Crystal  Space group  Case  Functional  Remark  Result
freestanding (100)-oriented HfO2 thin film 6 cation layers thick, cut from the ferroelectric orthorhombic Pca2_1 phase  -  polar axis c, at +3% biaxial strain, bare  one-shot HSE06 on r²SCAN+rVV10 orbitals and geometries  not checked against measurements; it may have no barrier to the lower form; only metastable  surface energy (mean of both faces, relative to the equally strained crystal) 1.34 J/m²; energy relative to the bulk monoclinic (P21/c) phase without strain 528.8 meV per cation
Si(100)-(2×1), with one F on each dimer atom  -  etch step (*Si)SiF3 → *SiF + SiF2(g) (SiF2 leaving; once the site has reacted with 2 F2; Ge in place of one of the site's Si neighbours), 1.18 nm² cell  r²SCAN+rVV10  this method missed its lab check on barriers  activation barrier 2.32 eV; reverse barrier (from an intermediate) 0.08 eV; overall barrier (largest rise from any state to a later one, desorption included) 2.70 eV
(CH3)3SiCl* on an otherwise adsorbate-free W(110) facet  -  coverage 0.88 per nm², reacted: split into SiC3H9 (on W) and Cl (on W), 1 Si-Cl bond opened  vdW-DF2  the same calculation in r2SCAN+rVV10 missed its lab check; other products may be lower  reactive adsorption energy from the gas (negative if exothermic) -1.05 eV
Ru(0001), with a full layer of H in fcc hollows  -  surface Ru atom (bonded to 2 H and 9 Ru, and to C of the adsorbate; level with the adsorbate-free surface's top heavy atom; one of 3 alike) beside intact adsorbed CH2, coverage 0.99 per nm²  r²SCAN on r²SCAN+rVV10 geometries  a bond of the surface opens  Bader charge of Ru (ground state) 0.23 e; Bader charge of Ru (with the core hole, counting its charge) -0.09 e
the reaction MoO(OH)I2* → MoOI2* + OH* on Mo(111)  -  -  rev-vdW-DF2  this method missed its lab check; the barrier may be far too high, as the path may not begin at the reactant's lowest pose; only an estimate, as no saddle converged  activation barrier from the adsorbed reactant 0.99 eV
F-decorated O vacancy near the interface of amorphous SiO2 on amorphous InGaZnO4  -  3.3 Å into the amorphous InGaZnO4 from interface 1  r2SCAN  one site in one model; includes a wider rearrangement of the stack; a lower structure may be missing; not checked against measurements  passivation reaction energy (negative if exothermic) exchanging atoms with F2 molecules (Fermi level at mid-gap of amorphous InGaZnO4) -3.26 eV; passivation reaction energy (negative if exothermic) from HF, releasing 1/2 H2 (Fermi level at mid-gap of amorphous InGaZnO4) -0.45 eV
beta-Si3N4  P6_3/m  Ti in an interstitial position, charge +2, spin 1, about S6 symmetry, nucleus: Si with 4 N at 1.70 to 1.77 Å, 2.84 Å from the atom with the most spin, mean of 6 alike  r²SCAN on HSE06 geometries  -  net spin on the atom (in its Voronoi cell) 0.013 electrons
a-SiO2 (4.1 OH/nm²)  -  reaction O-H* + MoF6 → O-MoF5* + HF at a full inhibitor layer of acetic acid (bound by AcOH + OH* → C2H3O2* + H2O; 3.4 per nm²), 1.45 nm² cell  r²SCAN+rVV10  one patch of a glass that a learned potential made; the slab has a lower form  Bader charge of the reacting O atom at the transition state -1.39 e; Bader charge of the reacting H atom at the transition state 0.71 e; Bader charge of the reacting Mo atom at the transition state 3.16 e; Bader charge of the reacting F atom at the transition state -0.69 e
an isolated pair of neutral Ne and Xe atoms  -  lowest electronic state found, classical scattering by the repulsive part of the potential, by centre-of-mass energy  scalar-relativistic LDA  the same calculation in r2SCAN missed its lab check on noble gases' repulsion below 80 eV  momentum-transfer cross section (at 100 eV) 3.57 Å²; momentum-transfer cross section (at 300 eV) 2.14 Å²; momentum-transfer cross section (at 1000 eV) 1.06 Å²; momentum-transfer cross section (at 3000 eV) 0.492 Å²
the second intermediate in the aqueous cleavage of the Si-N bond of Si(NH2)F2-NHSiH3 (a cluster model of silicon nitride) by acid hydrolysis with H3O⁺  -  3 further explicit waters, etchant at 1 mol/L, associative path; at this point: adduct  ωB97M-V/SMD//B3LYP-D4  -  Si-N Wiberg bond order (bond to the leaving group) 0.74; intrinsic atomic orbital charge on the central Si 1.92 e; intrinsic atomic orbital charge on the leaving N -1.18 e; Si-O Wiberg bond order (new bond) 0.69
amorphous In-Zn-O with In:Zn = 1:3  -  O atom (bonded to 2 In and 2 Zn; 3.30 Å from the defect) at interstitial H (charge +1; as a hydroxyl; nearest metals Zn at 2.4 Å, Zn at 2.5 Å, Zn at 2.5 Å, Zn at 2.5 Å and In at 2.6 Å)  LAK on r²SCAN geometries  such values missed their lab check; a learned potential made the glass; the sign means little, as η is near 1  quadrupole coupling C_Q of ¹⁷O 2.64 MHz
dissociative electron attachment to gas-phase ZrF2Cl2 yielding Cl⁻ and ZrF2Cl  -  -  CCSD(T)//ωB97X-D3(BJ)  not checked against measurements  thermochemical threshold energy at 0 K 1.48 eV